At the hybrid DFT (HSE06) level, Al$_{7}$PAs$_{4}$Sb$_{2}$ (space group R3m) shows a calculated energy band gap of 1.0 eV.

According to PBEsol0, ordered RbK₀.₅Na₀.₅CuSb (space group Pm, monoclinic) has a calculated energy band gap of 2.1 eV.